{"compound": "AlIrO4", "space_group": "Cmmm, #65", "system": "193Ir Mössbauer spectrum", "method": "r2SCAN", "Ir isomer shift relative to Ir metal [mm/s]": 0.07, "quadrupole splitting ΔEQ of Ir [mm/s]": 2.87, "iridium electric field gradient (Vzz) [×10²¹ V/m²]": 17.0, "η of the EFG at Ir": 0.77}
{"compound": "CaLaIrCu", "space_group": "Amm2, #38", "system": "193Ir Mössbauer spectrum", "method": "r2SCAN", "Ir isomer shift relative to Ir metal [mm/s]": 2.31, "quadrupole splitting ΔEQ of Ir [mm/s]": -3.01, "iridium electric field gradient (Vzz) [×10²¹ V/m²]": -17.2, "η of the EFG at Ir": 0.92}
{"compound": "Y2RhIr", "space_group": "P4/mmm, #123", "system": "193Ir Mössbauer spectrum", "method": "r2SCAN", "Ir isomer shift relative to Ir metal [mm/s]": 1.54, "quadrupole splitting ΔEQ of Ir [mm/s]": -0.17, "iridium electric field gradient (Vzz) [×10²¹ V/m²]": -1.10, "η of the EFG at Ir": 0.00}
{"compound": "double perovskite NaLa2IrO6", "system": "193Ir Mössbauer spectrum", "method": "r2SCAN", "Ir isomer shift relative to Ir metal [mm/s]": 0.00, "quadrupole splitting ΔEQ of Ir [mm/s]": 3.78, "iridium electric field gradient (Vzz) [×10²¹ V/m²]": 24.5, "η of the EFG at Ir": 0.13}
{"compound": "Ba2Sr6RhIr", "space_group": "Fm-3m, #225", "system": "193Ir Mössbauer spectrum", "method": "r2SCAN", "Ir isomer shift relative to Ir metal [mm/s]": 2.21}
{"compound": "ScRhIrSn", "space_group": "I-4m2, #119", "system": "193Ir Mössbauer spectrum", "method": "r2SCAN", "Ir isomer shift relative to Ir metal [mm/s]": -0.29, "quadrupole splitting ΔEQ of Ir [mm/s]": 1.24, "iridium electric field gradient (Vzz) [×10²¹ V/m²]": 8.03, "η of the EFG at Ir": 0.00}